First-principles data

BaCaGaGeN (space group P2_1/m, monoclinic)
functional: r2SCAN
rigidity modulus: 32.6 GPa
E-modulus: 78.8 GPa
Poisson coefficient: 0.21
density: 4.77 g cm⁻³
bulk modulus under hydrostatic loading: 42.9 GPa
universal anisotropic index: 0.57

Ag2Ca3Ga (space group P4/mmm, tetragonal)
functional: r2SCAN
rigidity modulus: 20.9 GPa
E-modulus: 53.5 GPa
Poisson coefficient: 0.28
density: 4.53 g cm⁻³
bulk modulus under hydrostatic loading: 41.1 GPa
universal anisotropic index: 0.64